Compound & Symmetry & System & Method & Remark & Total spin magnetic moment of the cell [μ_B] & Maximum site-projected spin moment [μ_B] \\
\hline
Cd5MgSe6 & P3m1 & neutral Cd vacancy (V_{Cd}) (site 1 of 5), 48-atom cell & PBEsol & doubtful: the moment doesn't fit the electron count, so bands are partly filled on this k-mesh & 1.296 & 0.155 \\